[optB88-vdW] potassium iridium selenide (KIrSe2) in R-3m (remark: without LO-TO splitting): highest zone-center phonon = 212 cm⁻¹
[PET-MAD-S 1.6 (machine-learned potential)] strontium zinc phosphide (Sr3Zn2P4) in C2/m (remark: without LO-TO splitting): highest zone-center phonon = 405 cm⁻¹
[PET-OMat-S (machine-learned potential)] silver cadmium germanide (Ag6CdGe) in P4/mmm (remark: without LO-TO splitting): highest zone-center phonon = 146 cm⁻¹
[EAM (force field)] intermetallic Ti2Co7 in Fmmm (remark: without LO-TO splitting): highest zone-center phonon = 430 cm⁻¹